N3 Nb1 Ta2 (P-6) by DFT (PBEsol) (remark: without LO-TO splitting) -> maximum zone-center phonon frequency (no LO-TO splitting) 687 cm⁻¹
N5 Nb4 Ti1 (I4/mmm) by DFT (PBE) -> computed bandgap 0.00 eV
TiZr2O6 (P-3m1) by r2SCAN meta-GGA -> formation energy per atom -3.46 eV per atom
Bi1 Sb1 Se1 Te2, 2D form by MACE-MPA-0+D3(BJ) (machine-learned potential) -> formation energy per atom -0.17 eV per atom